{"formula": "Se₅S", "sg": "C2/c", "xc": "HSE", "calculated minimum direct band gap [eV]": 1.65}
{"formula": "Tb₄Na₅Si₄O₁₆F", "sg": "I-4", "xc": "HSE", "remark": "4f levels left out", "calculated minimum direct band gap [eV]": 6.67}